When a β′-NbRu(101)/bcc W(110) junction, lattice match 2 is calculated with r2SCAN+rVV10, the work of separation (WoS) is 6.08 J/m², the shortest interatomic distance across the interface is 2.62 Å and the work function of NbRu minus that of W is -0.523 eV.

When Re(0001) on a WC-ended ζ-Fe2N-structured W2C(110) substrate is calculated with r2SCAN+rVV10, the interfacial cleavage energy is 5.23 J/m², the work of adhesion (lesser of the work of separation and twice the metal surface energy) is 5.23 J/m², the wetting angle θ is 50.9 deg and the interlayer distance at the interface is 1.41 Å.

When a X1-La2SiO5(100)/orthorhombic Ca3VN3(100) junction is calculated with r2SCAN+rVV10, the work of separation (WoS) is 1.02 J/m², the shortest interatomic distance across the interface is 2.28 Å and the interface dipole potential step ΔV is -0.498 eV.

We ran r2SCAN+rVV10 on a L10 NbIr(101)/hexagonal Ru(10-11) junction and found that its work of separation (WoS) is 5.51 J/m², its shortest interatomic distance across the interface is 2.51 Å and its work function of NbIr minus that of Ru is -0.687 eV.